{"formula": "non-crystalline InGaZnO4", "case": "O atom (bonded to 1 In and 3 Zn; 3.73 Å from the defect) at interstitial H (charge -1; as a hydroxyl; nearest metals Zn at 2.3 Å, In at 2.4 Å, Zn at 2.4 Å, Zn at 2.5 Å and Zn at 2.8 Å)", "xc": "r²SCAN", "remark": "not checked against measurements; a learned potential made the glass; it may ionize in a larger cell; metals trap two of the electrons, and in HSE06 such forms are almost never as stable as charge +1; includes a lasting rearrangement of the glass; without the cell's charged background, about 0.2 eV higher per unit of positive charge; with the core hole its sign may differ", "initial-state O 1s core-level shift (CLS) from the mean O binding energy in the defect-free film [eV]": 0.02, "ΔE_B(O 1s, initial state) with respect to the same site in the defect-free cell [eV]": -0.25}
{"formula": "pair of neutral F and Zn atoms in vacuum", "case": "screened-to-unscreened ratio of the internuclear potential, for the lowest state found", "xc": "scalar-relativistic r²SCAN", "remark": "not checked against measurements", "φ(r = 0.15 Å)": 0.353, "φ(r = 0.2 Å)": 0.268, "φ(r = 0.25 Å)": 0.211, "φ(r = 0.3 Å)": 0.171, "φ(r = 0.35 Å)": 0.134, "φ(r = 0.4 Å)": 0.105}
{"formula": "hydroxylated monoclinic HfO2(-111) surface (2.3 terminal OH/nm², 2.3 bridging OH/nm²)", "case": "surface Hf atom (bonded to 6 O; 1.5 Å below the adsorbate-free surface's top heavy atom) beside the adsorbed product of the step O-H* + (O)2Hf(C5H5)(NMe2)* → (O)3Hf(C5H5)* + HNMe2 (earlier: HfCp(NMe2)3 binds at O-H and loses NMe2 as HNMe2, then the grafted group loses NMe2 as HNMe2 to another O-H), surface concentration Γ = 0.76 nm⁻²", "xc": "r²SCAN ΔSCF on r²SCAN+rVV10 geometries", "remark": "its lab check passed, but had no case like this; the product may have lower forms; less sure for a transition metal in a compound", "E_B(Hf 4f7/2) − E_B(substrate Hf 4f7/2) [eV]": 0.40, "ΔBE_initial(Hf 4f7/2) vs. substrate peak [eV]": 0.24, "ΔBE_final(Hf 4f7/2) vs. substrate peak [eV]": 0.16}
{"formula": "amorphous W72Si18N10", "case": "melt-quenched", "xc": "GGA-PBEsol", "remark": "a learned potential made the glass", "DOS at E_F [states/(eV atom)]": 0.57}
{"formula": "gaseous TaHF4", "case": "name: tetrafluorohydridotantalum", "xc": "ωB97X-D3(BJ)", "Hirshfeld charge on Ta [e]": 0.93, "Hirshfeld charge on H [e]": -0.09, "least positive Hirshfeld partial charge among the fluorine atoms [e]": -0.22, "max. Hirshfeld charge on one F atom [e]": -0.20}
{"formula": "anatase TiO2/SnO2 (001) superlattice", "case": "period: 3 + 1 cation planes, stress: zero, space group: P-4m2", "xc": "GGA-PBEsol", "remark": "not checked against measurements", "ω_min of the optical phonons at Γ (24-atom cell, nonanalytic term excluded) [1/cm]": 58, "frequency of the hardest optical Γ mode in the 24-atom cell with no LO-TO correction [1/cm]": 803}
{"formula": "AsO(OH)2⁻(g) → As(OH)2⁻(g) + O(g)", "xc": "ωB97M-V//ωB97X-D3(BJ)", "remark": "not checked against measurements", "dissociation energy D_0 [eV]": 6.10}
{"formula": "organosilicate glass (SiCOH) with CH3/Si = 2/3 (Si27C18O45H54 model)", "case": "reaction Si-CH3 + H2O → Si-OH + CH4 of one molecule with one Si-CH3 bond, product configuration for a single 1.83 Å bond chosen for a low saddle-point energy, initial neighbours 3 O and 1 C for the attacked Si, 3 H and 1 Si for the leaving C, angles to the bond at the latter 111°, 111° and 111°", "xc": "r²SCAN+rVV10", "remark": "the glass is a bond-switching model", "Si···O separation of the attacked centre and the guest molecule's O [Å]": 1.61}
{"formula": "SiH3(NMe2) adsorbed on Ge(100)-(2×1), with one Cl on each dimer atom", "case": "coverage 0.78 per nm², reacted: split into SiC2H8NCl (with Cl from the surface, unbound) and H (on Ge), 1 Si-H bond opened", "xc": "RPBE-D3//r²SCAN+rVV10", "remark": "not checked against measurements; other products may be lower", "energy change on reactive adsorption of the gas-phase molecule (negative if exothermic) [eV]": -0.78}
{"formula": "the gas-phase reaction SiI3CH2CHCH2 → CH2CHCH2I + SiI2", "xc": "ωB97M(2)//PBE0-D3(BJ)", "remark": "not checked against measurements", "reaction enthalpy at 298 K [kJ mol⁻¹]": 265.8}
{"formula": "alpha-aluminum oxide", "sg": "R-3c, No. 167", "case": "Ir_Al, total magnetic moment 2 μB for q = -2 and 1 μB for q = -3", "xc": "r²SCAN", "remark": "one charge is never the lowest (negative U); the spin is unsure; one vibration describes it poorly; such barriers missed their lab check, and real ones can be far lower", "classical electron capture barrier at charge -2 from the configuration coordinate diagram [eV]": 0.73}
{"formula": "pair of neutral Kr and Ru atoms in vacuum", "case": "pair energy minus the sum of the isolated-atom energies, lowest state found", "xc": "scalar-relativistic PBE0", "remark": "not checked against measurements; the basis may hold a barely bound electron too tightly", "pair potential V(r) at r = 0.35 Å [eV]": 6518.9}
{"formula": "the aqueous equilibrium [Co(H2O)6]²⁺ + C7H6N2 ⇌ [Co(C7H6N2)(H2O)5]²⁺ + H2O", "case": "ligand, in any protonation state: benzimidazole", "xc": "PBE0-D3(BJ)/SMD//B3LYP-D4 with 12 explicit outer waters", "remark": "the same calculation in ωB97M-V/SMD missed its lab check; the method's mean absolute error on like measurements is 2.2 log units", "common logarithm of the equilibrium binding constant at 25 °C": 3.8}
{"formula": "gas-phase dissociative electron attachment e⁻ + GaH2Et → GaH2 + C2H5⁻", "xc": "PBE0-D3(BJ)//ωB97X-D3(BJ)", "remark": "not checked against measurements", "thermochemical threshold E_th(0 K) [eV]": 3.28}
{"formula": "monoclinic (P21/c) HfO2 with Al on 6.25% and Ce on 3.12% of cation sites and compensating vacancies on 1.56% of O sites", "case": "stress-free, Hf29Al2CeO63 SQS supercell, one configuration", "xc": "HSE06 on r²SCAN+rVV10 geometries", "remark": "not checked against measurements", "total energy difference with respect to the polar Pca2_1 polymorph [meV per formula unit]": -59.3}
{"formula": "Cu→Al substitution (Cu in place of Al) at the Σ3 (111)[1-10] symmetric tilt GB in CsCl-structure RhAl", "case": "ground-state solute position, one solute per 0.61 nm² of boundary", "xc": "r²SCAN", "distance from the Cu solute to the nearest Al atom [Å]": 2.25, "distance from the Cu solute to the nearest Rh atom [Å]": 2.53, "V_Vor(Cu solute) [Å³]": 13.7}
{"formula": "alpha-GeTe", "sg": "R3m", "case": "interstitial Li", "xc": "r²SCAN+rVV10 with HSE06 band edges + a hydrogenic model with r²SCAN's band mass", "remark": "a lower state may be missing; spin-orbit coupling matters here, and is left out; this method missed its lab check", "donor level (1+/0) above E_v [eV]": 0.72, "donor level (1+/0) below E_c [eV]": 0.00}
{"formula": "interstitial H at the (101) twin boundary in C54 TiSi2", "case": "one solute atom per 0.80 nm², with a the shortest axis and c the longest", "xc": "GGA-PBEsol", "remark": "not checked against measurements", "minimum segregation energy over all sites, referenced to an interstitial site in bulk TiSi2 (negative = attractive) [eV]": 0.10}
{"formula": "single Cu adatom on Ru(0001) with 0.25 ML Ir substituted into the top layer", "xc": "r²SCAN+rVV10", "remark": "this method missed its lab check on metal adatoms; the program warned about an electronic state; the added element's arrangement is assumed", "atomic adsorption energy with respect to the isolated atom (negative means binding) [eV]": -3.638}
{"formula": "AlN(0001) with a mixed 3:1 NH2:NH3 termination, one group on every top Al atom", "case": "reaction N-H* + HfCp(OMe)3 → N-Hf(C5H5)(OMe)2* + MeOH (HfCp(OMe)3 = (cyclopentadienyl)trimethoxohafnium), A = 1.00 nm², P = 10 Pa", "xc": "transition-state theory on HSE06-D3(BJ)//r²SCAN+rVV10", "remark": "r2SCAN+rVV10 missed its lab check on sticking probabilities; a lower path may exist; the polar slab has an unscreened field", "log10 of the net rate per site in s⁻¹ at 150 °C, ignoring competing reactions": -11.1, "log10 of the net rate per site in s⁻¹ at 250 °C, ignoring competing reactions": -10.0, "log10 of the net rate per site in s⁻¹ at 350 °C, ignoring competing reactions": -9.2, "log10 of the net rate per site in s⁻¹ at 450 °C, ignoring competing reactions": -8.7}
{"formula": "IrAl", "sg": "Pm-3m", "case": "free-standing 0.64 nm thick (110) film, 3 atomic layers, 300 K, current along [001]", "xc": "PBEsol on rescaled r²SCAN geometries", "remark": "not checked against measurements", "ballistic conductance per unit width [G₀/nm]": 8.85, "ballistic conductance per unit cross-sectional area [×10¹⁵ S/m²]": 1.08, "ballistic conductance per unit area relative to bulk": 3.16, "ratio of electrical conductivity to that of the bulk for a common constant relaxation time": 2.61}
{"formula": "reaction NH3* + Cl* → NH2* + HCl* on the N/Ti-terminated TiN(100) surface", "xc": "harmonic transition-state theory on rev-vdW-DF2", "remark": "this method missed its lab check on barriers; freeing the products takes more than this barrier; a lower minimum lies just before the saddle; no saddle, and the path may rise further; a reactant or product has no intact minimum", "log10(k_f/s⁻¹) at 200 °C, per site at unit coverages": -5.5, "log10(k_f/s⁻¹) at 300 °C, per site at unit coverages": -2.1, "log10(k_f/s⁻¹) at 400 °C, per site at unit coverages": 0.4}
{"formula": "B20 cobalt monosilicide", "sg": "P213, No. 198", "case": "Rh_Co", "xc": "r²SCAN", "remark": "not checked against measurements", "V_rel [Å³]": 5.3, "biaxial strain coefficient of the formation energy, (001) plane, tensile strain positive [meV/%]": -102, "formation energy change per unit tensile strain under [100] uniaxial stress [meV/%]": -37}
{"formula": "gas-phase reaction e + ScCl3(OH2) → H2O⁺ + ScCl3 + 2e", "xc": "B2GP-PLYP-D3(BJ)//ωB97X-D3(BJ)", "remark": "not checked against measurements", "thermochemical threshold E_th(0 K) [eV]": 13.75}
{"formula": "hydroxylated α-cristobalite SiO2(101) (single silanols, 4.9 OH/nm²)", "case": "band of the Si-O stretch of OH bonded to Si (mixed with the bend of OH bonded to Si; motion of the slab's own bonds; 3 modes per cell) at the reacting site before the step O-H* + SiMe2(NMe2)2 → O-SiMe2(NMe2)* + HNMe2, in-plane cell area of 1.6 nm²", "xc": "rev-vdW-DF2", "average length of the stretching bonds [Å]": 1.644}
{"formula": "AlH2Br* on γ-TiAl(110) with Al termination", "xc": "RPBE//rev-vdW-DF2", "remark": "the same calculation in rev-vdW-DF2 missed its lab check on binding energies; a bond is so stretched that an adsorbate may be little more than its pieces", "Gibbs adsorption energy within the harmonic approximation at 200 °C and 10 Pa [eV]": -0.28, "Gibbs adsorption energy within the harmonic approximation at 300 °C and 10 Pa [eV]": -0.01, "Gibbs adsorption energy within the harmonic approximation at 400 °C and 10 Pa [eV]": 0.25}
{"formula": "zinc-blende BP", "sg": "F-43m", "case": "Sb on P's site, neutral", "xc": "PBEsol (partly with r²SCAN force constants) + T-matrix and Boltzmann transport", "remark": "the same calculation in r2SCAN missed its lab check", "concentration of defects at which the phonon thermal conductivity at room temperature falls by 10% [cm^-3]": 9.9e+17, "concentration of defects at which the phonon thermal conductivity at room temperature falls by 50% [cm^-3]": 2.7e+19}
{"formula": "InCl2(OH2) → InCl2 + H2O (gas phase)", "xc": "ωB97M-V//ωB97X-D3(BJ)", "remark": "not checked against measurements", "dissociation energy at 0 K [eV]": 0.64}
{"formula": "Ag at the coincidence boundary between Mo (001) and TiN (001)", "case": "one solute atom per 0.79 nm², with TiN strained -0.7% and -0.7% to fit a 8:9 surface-cell match at 45° rotation", "xc": "RPBE", "remark": "the same calculation in r2SCAN missed its lab check; an idealized interface, with no sites tried inside the TiN", "free-surface minus interface segregation energy per solute atom (Rice-Wang, negative = embrittling), with the solute on the Mo fracture surface [eV]": -0.39}
{"formula": "gaseous MeNO2", "case": "name: nitromethane", "xc": "ωB97M-V//ωB97X-D3(BJ)", "vertical ionization potential [eV]": 11.45, "adiabatic ionisation energy [eV]": 11.06, "adiabatic electron affinity [eV]": 0.24}
{"formula": "extra Cd atom in fluorosilicate glass (SiOF) with 7% F", "case": "Fermi energy at midgap", "xc": "r²SCAN", "remark": "not checked against measurements; the glass is a bond-switching model; no lower charge was tried", "stable charge state q [e]": 0.00}
{"formula": "a-In–Ga–Zn–O with cation ratio In:Ga:Zn = 4:2:3", "case": "O atom (bonded to 3 In and 1 Ga; 3.83 Å from the defect) at an O vacancy holding two H (charge +2; as one H on metal and a hydroxyl; the missing O was bonded to 4 In; nearest metals In at 2.1 Å, In at 2.3 Å, In at 2.6 Å, In at 2.6 Å and In at 3.3 Å)", "xc": "r²SCAN", "remark": "not checked against measurements; a learned potential made the glass; without the cell's charged background, about 0.2 eV higher per unit of positive charge; with the core hole its sign may differ", "initial-state O 1s core-level shift (CLS) from the mean O binding energy in the defect-free film [eV]": -0.13, "ΔE_B(O 1s, initial state) with respect to the same site in the defect-free cell [eV]": -0.02}